First-principles data

| Crystal | Space group | System | Method | Remark | Result |
|---|---|---|---|---|---|
| La6PSb5 | C2/m | (010) surface, 13.5 Å film | HSEsol | doubtful: it includes the strain energy of another functional's geometry | surface energy σ 1.03 J/m2 |
| TlNiO<sub>3</sub> | Pnma, No. 62 | (001)-oriented surface, 5.2 Å thick | PBEsol | - | net spin moment 0.19 Bohr magnetons per atom |
| MgV2O6 | C2/m | neutral Mg vacancy, 54-atom cell | r²SCAN | - | average outward displacement of the defect's nearest neighbors 0.211 angstrom; largest atomic shift in the host crystal 0.385 angstrom |
| RuRhCoAl | P3m1, No. 156 | - | HSE06 | doubtful: it includes the strain energy of another functional's geometry | ΔH<sub>f</sub> -0.36 eV atom⁻¹ |
| ZrTaMo<sub>2</sub>S<sub>8</sub> | P-6m2, No. 187 | As at the S position (As<sub>S</sub>) (site 1 of 4), 1 in every 32 substituted | PET-OMAD-S (machine-learned potential) | doubtful: it includes the strain energy of another functional's geometry | substitution energy E<sub>sub</sub> 2.34 eV |
| Hf<sub>5</sub>Pd<sub>3</sub> | P4/mmm, No. 123 | (110)-oriented surface, 6.9 Å thick | r²SCAN | - | density of states within about 0.2 eV of the Fermi energy 1.065 states/eV per atom |
| Hf<sub>2</sub>Ru | P4/mmm, No. 123 | - | HSE06 | - | density of states within about 0.2 eV of the Fermi energy 0.542 states/eV per atom |
| CaLaN<sub>4</sub> | C2, No. 5 | neutral interstitial H atom (H<sub>i</sub>), 24-atom supercell, elemental reference states | PET-OMat-S (machine-learned potential) | - | defect formation energy 0.45 eV |